First-principles data

HSE06 hybrid DFT run on Cd2Zn2Se3Te (space group Pm), neutral Cd-on-Te antisite (next to 1 Cd and 3 Zn), 32-atom cell, from the pure elements (remark: doubtful: it includes the strain energy of another functional's geometry) finished: energy of formation = 3.54 eV